Simulation summary

monoclinic Fe-Co-Pt compound Fe9CoPt2 (space group C2/m, #12), +1.5% (001) biaxial strain
functional: EAM (force field)
elastic strain energy: 6.010 meV per atom
⟨σ∥⟩ (tension positive): 5.365 GPa